Calculated properties

We ran r²SCAN on Sc<sub>4</sub>NiAu<sub>2</sub>Zn in R-3m, rhombohedral and found that its magnitude of C<sub>Q</sub>(Au) is 20.6 MHz and its highest nuclear quadrupole resonance frequency of gold is 10.3 MHz.

When KHgAlBr<sub>4</sub> in Imma, orthorhombic is calculated with r2SCAN+rVV10, the magnitude of C<sub>Q</sub>(Hg) is 27.7 MHz and the highest nuclear quadrupole resonance frequency of mercury is 15.0 MHz.

When LaAuSnS in R-3m, rhombohedral is calculated with r2SCAN+rVV10, the magnitude of C<sub>Q</sub>(Au) is 75.9 MHz and the highest nuclear quadrupole resonance frequency of gold is 37.9 MHz.

When CaAu2Zn3 in P6/mmm is calculated with r²SCAN, the magnitude of C<sub>Q</sub>(Au) is 136 MHz and the highest nuclear quadrupole resonance frequency of gold is 67.9 MHz.

When RbOsTeO6 in P312 is calculated with r²SCAN, the magnitude of C<sub>Q</sub>(Os) is 181 MHz and the highest nuclear quadrupole resonance frequency of osmium is 91.0 MHz.

We ran r²SCAN on ZrIr<sub>2</sub>Pd in P4/mmm, tetragonal and found that its magnitude of C<sub>Q</sub>(Ir) is 168 MHz and its highest nuclear quadrupole resonance frequency of iridium is 88.3 MHz.

When La2Sc2Si2N in I4/mmm is calculated with r²SCAN, the magnitude of C<sub>Q</sub>(N) is 0.882 MHz and the highest nuclear quadrupole resonance frequency of nitrogen is 0.661 MHz.

We ran r2SCAN+rVV10 on KCeHgCl6 in P-31c and found that its magnitude of C<sub>Q</sub>(Hg) is 9.66 MHz and its highest nuclear quadrupole resonance frequency of mercury is 4.83 MHz.